Calculations on the (F_O–v_O) defect complex in hexagonal La2O3 in P-3m1 (charge -1, spin 1, on the O site with 6 La at a mean 2.73 Å and the O site with 4 La at a mean 2.39 Å, about Cs symmetry, nucleus: La with 7 O at 2.32 to 2.75 Å, 6.62 Å from the atom with the most spin, mean of 2 alike) with DD-PBE0 on HSE06 geometries (remark: hardly checked against measurements for such a metal; the orbital term is left out, and may be large; the isotropic part lacks core polarization) yield an isotropic ¹³⁹La hyperfine coupling a of 8.29 MHz and an axial ¹³⁹La hyperfine coupling b (A∥ = a + 2b) of -0.15 MHz.